Computed values

MVS gives Fe8Ag (I4/mmm, #139) a density of states within about 0.2 eV of the Fermi level of 0.608 states/eV per atom, a spin polarisation near the Fermi level of -62.36 % and a largest spin moment on one atom of 2.814 μB.

LDA gives LaMnNP (P4/nmm, #129) (+3% equibiaxial strain in (001), other strain components zero) (remark: doubtful) a magnetocrystalline anisotropy (positive for an easy axis) of -0.001 meV/atom, a magnetocrystalline anisotropy per volume (positive for an easy axis) of -0.009 MJ/m³, an orbital moment of the most magnetic element of -0.002 μB, an energy relative to the unstrained cell of 31.00 meV/atom and a mean in-plane stress, positive in tension of 10.86 GPa.

BEEF-vdW predicts that V2MnSn5Si (C2, #5) (+3.6% equibiaxial strain in (001), other strain components zero) has a calculated band gap of 0.00 eV.

SOGGA predicts that NbPt3 (Pm-3m, #221) (+1.5% [001] uniaxial strain, lateral dimensions fixed) has a density of states within about 0.2 eV of the Fermi level of 1.349 states/eV per atom, a mean Fermi velocity of 2.526 10⁵ m/s, an energy relative to the unstrained cell of 3.969 meV/atom and a uniaxial stress, positive in tension of 5.734 GPa.

LDA gives SrMnSeO6 (P312, #149) a net moment of 0.33 μB/atom.

PBEsol predicts that TaW3Cu2 (Cmmm, #65) (+3% [010] uniaxial strain) has a density of states within about 0.2 eV of the Fermi level of 0.694 states/eV per atom, an energy relative to the unstrained cell of 10.61 meV/atom and a uniaxial stress, positive in tension of 7.879 GPa.

LDA gives PtPd5 (P-62m, #189) (lattice parameters set to PtAg5 values) a density of states within about 0.2 eV of the Fermi level of 2.658 states/eV per atom.

PBEsol predicts that EuCoZn3 (Pm-3m, #221) has a density of states within about 0.2 eV of the Fermi level of 1.105 states/eV per atom, a spin polarisation near the Fermi level of 61.76 % and a largest spin moment on one atom of 6.566 μB.